First-principles data

* Na2H8AsPO10 [Pm], at 9 GPa: HSE06@PBE calculated minimum direct energy gap 6.978 eV